{"compound": "wurtzite AlN with Y on 8.33% of the cation sites", "system": "(0001) film at -1% biaxial strain, one quasi-random Al44Y4N48 cell", "method": "DFT-r2SCAN", "remark": "not checked against measurements", "low-frequency dielectric constant for E ⊥ c, clamped cell": 8.33, "ε33^S (static)": 10.05}
{"compound": "wurtzite AlN alloyed with In at 33.3% of the cation sites", "system": "(0001) epitaxial film, +2% biaxial strain, alloy modeled by one Al32In16N48 SQS", "method": "r2SCAN+rVV10", "remark": "not checked against measurements", "low-frequency dielectric constant for E ⊥ c, clamped cell": 9.55, "ε33^S (static)": 10.92}
{"compound": "wurtzite Al0.75Sc0.25N with O on 6.25% of the anion sites and compensating vacancies on 2.08% of the cation sites", "system": "(0001) film at 0% biaxial strain, one quasi-random Al35Sc12N45O3 cell", "method": "DFT (LDA)", "remark": "not checked against measurements", "low-frequency dielectric constant for E ⊥ c, clamped cell": 9.19, "ε33^S (static)": 12.08}
{"compound": "wurtzite GaN co-doped with Zn (12.5% of cation sites) and Zr (12.5% of cation sites)", "system": "fully relaxed Ga36Zn6Zr6N48 supercell, one special quasi-random structure", "method": "DFT-r2SCAN", "remark": "not checked against measurements", "low-frequency dielectric constant for E ⊥ c, clamped cell": 10.93, "ε33^S (static)": 14.50}
{"compound": "wurtzite Al0.67Sc0.33N co-doped with Ti on 2.08% of cation sites and C on 2.08% of anion sites", "system": "fully relaxed Al31Sc16TiCN47 supercell, one special quasi-random structure", "method": "DFT-HSE06", "low-frequency dielectric constant for E ⊥ c, clamped cell": 9.46, "ε33^S (static)": 13.31}
{"compound": "wurtzite AlN alloyed with Gd at 16.7% of the cation sites", "system": "(0001) epitaxial film, -2% biaxial strain, alloy modeled by one Al40Gd8N48 SQS", "method": "r2SCAN+rVV10", "remark": "not checked against measurements", "low-frequency dielectric constant for E ⊥ c, clamped cell": 9.23, "ε33^S (static)": 10.95}
{"compound": "wurtzite GaN alloyed with Lu at 8.33% of the cation sites", "system": "(0001) epitaxial film, +2% biaxial strain, alloy modeled by one Ga44Lu4N48 SQS", "method": "r2SCAN+rVV10", "remark": "not checked against measurements", "low-frequency dielectric constant for E ⊥ c, clamped cell": 10.45, "ε33^S (static)": 11.64}
{"compound": "cation-deficient wurtzite Zn0.67Mg0.33O with 6.25% of cation sites vacant to compensate Y on 12.5% of cation sites", "system": "fully relaxed Zn23Mg16Y6O48 supercell, one special quasi-random structure", "method": "DFT-r2SCAN", "remark": "not checked against measurements", "low-frequency dielectric constant for E ⊥ c, clamped cell": 8.32, "ε33^S (static)": 11.61}